When an O atom (bonded to 1 In, 1 Ga and 2 Zn; 3.08 Å from the defect) at an O vacancy (charge +2; the missing O was bonded to 2 In and 1 Zn; nearest metals Zn at 2.3 Å, In at 2.3 Å, In at 2.8 Å, In at 3.1 Å and In at 3.2 Å) in amorphous indium gallium zinc oxide with an atomic ratio of In:Ga:Zn = 2:1:3 is calculated with HSE06 on r2SCAN geometries (remark: such values missed their lab check; a learned potential made the glass), the ¹⁷O NMR quadrupolar coupling parameter C_Q is 2.55 MHz.
We ran LAK on r2SCAN geometries on an O atom (bonded to 2 Ga and 1 Zn at 1.85 to 1.96 Å) in amorphous gallium-zinc oxide (2:1 Ga:Zn) (defect-free, melt-quenched sample 4) (remark: such values missed their lab check; a learned potential made the glass) and found that its ¹⁷O NMR quadrupolar coupling parameter C_Q is 4.73 MHz.
We ran HSE06 on r2SCAN geometries on an O atom (bonded to 1 In and 2 Ga; 2.96 Å from the defect) at an O vacancy holding one H (charge -1; as H on metal; the missing O was bonded to 1 In and 2 Ga; nearest metals Ga at 1.9 Å, Ga at 1.9 Å, Zn at 3.0 Å, Ga at 3.1 Å and Ga at 3.2 Å) in amorphous indium gallium zinc oxide with an atomic ratio of In:Ga:Zn = 1:2:1 (remark: such values missed their lab check; a learned potential made the glass; it may ionize in a larger cell; metals trap two of the electrons, and in HSE06 such forms are almost never as stable as charge +1; includes a lasting rearrangement of the glass) and found that its ¹⁷O NMR quadrupolar coupling parameter C_Q is 6.30 MHz.
We ran r2SCAN on an O atom (bonded to 1 In, 1 Ga and 1 Zn; 3.56 Å from the defect) at an O vacancy with one H 3.1 Å away (charge -1; as H on metal; the missing O was bonded to 2 Ga and 1 Zn; the metals nearest to the vacant site are In at 1.8 Å, Zn at 2.1 Å, Ga at 2.7 Å, In at 3.0 Å and Ga at 3.1 Å) in amorphous In-Ga-Zn oxide (In:Ga:Zn = 1:1:2) (remark: such values missed their lab check; a learned potential made the glass; it may ionize in a larger cell; metals trap two of the electrons, and in HSE06 such forms are almost never as stable as charge +1) and found that its ¹⁷O NMR quadrupolar coupling parameter C_Q is 4.81 MHz and its EFG asymmetry parameter η is 0.46.
When an O atom (bonded to 1 In, 1 Ga and 1 Zn; 2.97 Å from the defect) at an O vacancy (charge 0; the missing O was bonded to 2 In, 1 Ga and 1 Zn; nearest metals Zn at 1.5 Å, Ga at 1.7 Å, In at 2.2 Å, In at 2.7 Å and In at 3.2 Å) in amorphous In-Ga-Zn oxide (In:Ga:Zn = 3:2:1) is calculated with LAK on r2SCAN geometries (remark: such values missed their lab check; a learned potential made the glass), the ¹⁷O NMR quadrupolar coupling parameter C_Q is 3.34 MHz.
We ran HSE06 on r2SCAN geometries on an O atom (bonded to 1 In and 2 Ga; 2.85 Å from the defect) at interstitial H (charge -1; as a hydroxyl; nearest metals Ga at 2.5 Å, Ga at 2.6 Å, Ga at 2.8 Å, Ga at 3.0 Å and Ga at 3.2 Å) in amorphous In-Ga oxide (In:Ga = 1:5) (remark: such values missed their lab check; a learned potential made the glass; metals trap two of the electrons, and in HSE06 such forms are almost never as stable as charge +1; includes a lasting rearrangement of the glass) and found that its ¹⁷O NMR quadrupolar coupling parameter C_Q is 5.30 MHz.
We ran LAK on r2SCAN geometries on an O atom (bonded to 1 Ga and 2 Zn at 1.86 to 1.95 Å) in amorphous Ga-Zn oxide (Ga:Zn = 1:5) (defect-free, quenched sample 6) (remark: such values missed their lab check; a learned potential made the glass) and found that its ¹⁷O NMR quadrupolar coupling parameter C_Q is 4.25 MHz.
When an O atom (bonded to 4 Zn at 1.87 to 2.28 Å) in amorphous gallium-zinc oxide (1:1 Ga:Zn) (defect-free, melt-quenched sample 4) is calculated with r2SCAN with semicore states (remark: such values missed their lab check; a learned potential made the glass), the ¹⁷O NMR quadrupolar coupling parameter C_Q is -3.21 MHz.
When an O atom (bonded to 1 In and 3 Zn; 3.17 Å from the defect) at an O vacancy with one H 3.8 Å away (charge -1; as H on metal; the missing O was bonded to 1 In, 1 Ga and 2 Zn; the metals nearest to the vacant site are Zn at 1.6 Å, In at 1.6 Å, Zn at 2.1 Å, Zn at 2.4 Å and Ga at 2.9 Å) in amorphous indium gallium zinc oxide with an atomic ratio of In:Ga:Zn = 1:1:4 is calculated with LAK on r2SCAN geometries (remark: such values missed their lab check; a learned potential made the glass; it may ionize in a larger cell; metals trap two of the electrons, and in HSE06 such forms are almost never as stable as charge +1), the ¹⁷O NMR quadrupolar coupling parameter C_Q is 2.84 MHz.
When an O atom (bonded to 3 In; 3.17 Å from the defect) at interstitial H (charge +1; as a hydroxyl; nearest metals In at 2.6 Å, In at 2.7 Å, In at 3.1 Å, In at 3.3 Å and In at 3.4 Å) in amorphous In2O3 is calculated with HSE06 on r2SCAN geometries (remark: such values missed their lab check; a learned potential made the glass; includes a lasting rearrangement of the glass; the sign means little, as η is near 1), the ¹⁷O NMR quadrupolar coupling parameter C_Q is 4.13 MHz.
We ran r2SCAN on an O atom (bonded to 2 In and 1 Zn; 2.28 Å from the defect) at an O vacancy holding one H (charge -1; as H on metal; the missing O was bonded to 2 In and 1 Ga; nearest metals In at 1.6 Å, Ga at 2.4 Å, In at 2.4 Å, Ga at 2.8 Å and Zn at 3.1 Å) in amorphous In-Ga-Zn oxide (In:Ga:Zn = 2:3:1) (remark: such values missed their lab check; a learned potential made the glass; metals trap two of the electrons, and in HSE06 such forms are almost never as stable as charge +1) and found that its ¹⁷O NMR quadrupolar coupling parameter C_Q is 3.19 MHz and its EFG asymmetry parameter η is 0.81.
We ran r2SCAN on an O atom (bonded to 1 In and 3 Zn; 3.79 Å from the defect) at interstitial H (charge +1; as a hydroxyl; nearest metals Zn at 2.3 Å, Zn at 2.5 Å, Zn at 2.5 Å, In at 2.6 Å and Zn at 2.7 Å) in amorphous In-Zn oxide (In:Zn = 1:2) (remark: such values missed their lab check; a learned potential made the glass; the sign means little, as η is near 1) and found that its ¹⁷O NMR quadrupolar coupling parameter C_Q is -2.64 MHz and its EFG asymmetry parameter η is 0.94.
We ran r2SCAN on an O atom (bonded to 1 In, 1 Ga and 1 Zn; 3.95 Å from the defect) at an O vacancy with one H 3.2 Å away (charge -1; as H on metal; the missing O was bonded to 3 In and 1 Ga; the metals nearest to the vacant site are Zn at 1.4 Å, In at 1.8 Å, In at 2.3 Å, Ga at 3.0 Å and Ga at 3.5 Å) in low-density non-crystalline InGaZnO4 (mass density 5.53 g/cm³) (remark: such values missed their lab check; a learned potential made the glass; metals trap two of the electrons, and in HSE06 such forms are almost never as stable as charge +1; includes a lasting rearrangement of the glass) and found that its ¹⁷O NMR quadrupolar coupling parameter C_Q is 4.69 MHz and its EFG asymmetry parameter η is 0.05.
When an O atom (bonded to 3 In and 1 Ga; to 2 In and 1 Ga without the defect; 3.14 Å from the defect) at an O vacancy holding two H (charge 0; as two H on metals; the missing O was bonded to 2 In and 2 Ga; nearest metals Ga at 2.2 Å, Ga at 2.2 Å, In at 2.3 Å, In at 2.8 Å and In at 3.4 Å) in amorphous indium-gallium oxide (1:1 In:Ga) is calculated with HSE06 on r2SCAN geometries (remark: such values missed their lab check; a learned potential made the glass; the sign means little, as η is near 1), the ¹⁷O NMR quadrupolar coupling parameter C_Q is 1.00 MHz.
When an O atom (bonded to 1 In and 2 Zn; 3.97 Å from the defect) at interstitial H (charge +1; as a hydroxyl; nearest metals In at 2.4 Å, Zn at 2.5 Å, In at 2.6 Å, In at 2.7 Å and In at 3.0 Å) in amorphous In-Ga-Zn oxide (In:Ga:Zn = 5:1:6) is calculated with r2SCAN (remark: such values missed their lab check; a learned potential made the glass), the ¹⁷O NMR quadrupolar coupling parameter C_Q is -3.19 MHz and the EFG asymmetry parameter η is 0.77.
We ran HSE06 on r2SCAN geometries on an O atom (bonded to 2 In, 1 Ga and 1 Zn; 3.41 Å from the defect) at interstitial H (charge -1; as H on metal; nearest metals In at 1.8 Å, In at 1.9 Å, In at 3.1 Å, In at 3.3 Å and Ga at 3.4 Å) in amorphous indium gallium zinc oxide with an atomic ratio of In:Ga:Zn = 3:1:1 (remark: such values missed their lab check; a learned potential made the glass; usually not the lowest form at this charge) and found that its ¹⁷O NMR quadrupolar coupling parameter C_Q is -2.17 MHz.
We ran LAK on r2SCAN geometries on an O atom (bonded to 2 In and 2 Ga; 3.86 Å from the defect) at an O vacancy (charge +2; the missing O was bonded to 1 In and 2 Ga; nearest metals Ga at 2.1 Å, Ga at 2.2 Å, In at 2.3 Å, Ga at 3.2 Å and In at 3.5 Å) in amorphous indium-gallium oxide (2:1 In:Ga) (remark: such values missed their lab check; a learned potential made the glass) and found that its ¹⁷O NMR quadrupolar coupling parameter C_Q is -2.16 MHz.
We ran LAK on r2SCAN geometries on an O atom (bonded to 1 In, 1 Ga and 1 Zn at 1.86 to 2.13 Å) in amorphous In-Ga-Zn oxide (In:Ga:Zn = 1:3:2) (defect-free, quenched sample 6) (remark: such values missed their lab check; a learned potential made the glass; the sign means little, as η is near 1) and found that its ¹⁷O NMR quadrupolar coupling parameter C_Q is 4.11 MHz.
When an O atom (bonded to 3 Ga; 3.58 Å from the defect) at an O vacancy with one H 4.0 Å away (charge -1; as H on metal; the missing O was bonded to 2 In and 2 Zn; the metals nearest to the vacant site are In at 1.3 Å, In at 1.7 Å, In at 2.8 Å, Zn at 3.8 Å and Ga at 3.8 Å) in amorphous indium gallium zinc oxide with an atomic ratio of In:Ga:Zn = 3:1:2 is calculated with LAK on r2SCAN geometries (remark: such values missed their lab check; a learned potential made the glass; metals trap two of the electrons, and in HSE06 such forms are almost never as stable as charge +1), the ¹⁷O NMR quadrupolar coupling parameter C_Q is 5.53 MHz.
We ran r2SCAN on an O atom (bonded to 3 In and 2 Zn; 2.79 Å from the defect) at an O vacancy (charge +2; the missing O was bonded to 3 In; nearest metals In at 1.9 Å, In at 2.2 Å, In at 2.5 Å, In at 3.0 Å and In at 3.2 Å) in amorphous indium-zinc oxide (2:1 In:Zn) (remark: such values missed their lab check; a learned potential made the glass) and found that its ¹⁷O NMR quadrupolar coupling parameter C_Q is -2.17 MHz and its EFG asymmetry parameter η is 0.78.
We ran HSE06 on r2SCAN geometries on an O atom (bonded to 1 In and 2 Ga; 2.79 Å from the defect) at interstitial H (charge -1; as H on metal; nearest metals Zn at 1.7 Å, Ga at 2.0 Å, Zn at 2.0 Å, Ga at 3.1 Å and Zn at 3.2 Å) in amorphous indium gallium zinc oxide with an atomic ratio of In:Ga:Zn = 2:1:2 (remark: such values missed their lab check; a learned potential made the glass; usually not the lowest form at this charge) and found that its ¹⁷O NMR quadrupolar coupling parameter C_Q is 5.22 MHz.
We ran r2SCAN on an O atom (bonded to 2 In and 2 Zn; 3.86 Å from the defect) at an O vacancy (charge +2; the missing O was bonded to 1 In and 3 Zn; nearest metals Zn at 2.1 Å, Zn at 2.1 Å, In at 2.5 Å, Zn at 2.8 Å and In at 3.3 Å) in amorphous indium-zinc oxide (1:3 In:Zn) (remark: such values missed their lab check; a learned potential made the glass) and found that its ¹⁷O NMR quadrupolar coupling parameter C_Q is 0.87 MHz and its EFG asymmetry parameter η is 0.23.
When an O atom (bonded to 1 Ga and 3 Zn; 2.88 Å from the defect) at an O vacancy holding one H (charge +1; as H on metal; the missing O was bonded to 2 Ga and 1 Zn; nearest metals Zn at 1.9 Å, Ga at 2.0 Å, Ga at 2.4 Å, Zn at 3.2 Å and Ga at 3.3 Å) in amorphous gallium-zinc oxide (1:2 Ga:Zn) is calculated with HSE06 on r2SCAN geometries (remark: such values missed their lab check; a learned potential made the glass), the ¹⁷O NMR quadrupolar coupling parameter C_Q is -2.77 MHz.
When an O atom (bonded to 1 In and 2 Ga at 1.87 to 2.05 Å) in amorphous indium-gallium oxide (1:2 In:Ga) (defect-free, melt-quenched sample 5) is calculated with LAK on r2SCAN geometries (remark: such values missed their lab check; a learned potential made the glass), the ¹⁷O NMR quadrupolar coupling parameter C_Q is 3.72 MHz.